Calculated properties

Compound & Space group & Method & Volume [Å³/atom] \\
\hline
tetragonal Zn4ZrSb2As2 & P4/mmm & r2SCAN+SOC & 22.5 \\